Simulation summary

Task: estimate the LDA result for rocksalt BaS (space group Fm-3m, No. 225).
Answer: Poisson's ratio from the Hill-averaged bulk and shear moduli 0.271, longitudinal acoustic velocity (polycrystalline average) 4.401 km s⁻¹, transverse wave speed c<sub>T</sub> in a polycrystalline solid 2.466 km s⁻¹ and Debye temperature (elastic) 260.1 K